First-principles data

formula, symmetry, case, theory, result
zirconium beryllium boride (Zr3BeB5), No. 38, partner: Mg(0001), r²SCAN, work of adhesion to Mg(0001) by r2SCAN 1.95 J/m²; wetting ratio with Mg(0001) by r2SCAN 1.60
Sc2B2O, No. 38, -, r²SCAN, work of adhesion to Mg(0001) by r2SCAN 1.43 J/m²; wetting ratio with Mg(0001) by r2SCAN 1.17
antiperovskite Ti3AlN, -, partner: Mg(0001), r²SCAN, work of adhesion to Mg(0001) by r2SCAN 2.16 J/m²
YIrZn, P-62m, partner: Mg(0001), r²SCAN, work of adhesion to Mg(0001) by r2SCAN 1.66 J/m²
magnesium iridium boride (Mg2Ir2B), No. 71, partner: Mg(0001), r²SCAN, work of adhesion to Mg(0001) by r2SCAN 0.86 J/m²; wetting ratio with Mg(0001) by r2SCAN 0.70; energy of the interface with Mg(0001) by r2SCAN 0.98 J/m²
titanium tantalum nitride (Ti3TaN), No. 221, partner: Mg(0001), r²SCAN, work of adhesion to Mg(0001) by r2SCAN 2.44 J/m²; wetting ratio with Mg(0001) by r2SCAN 2.00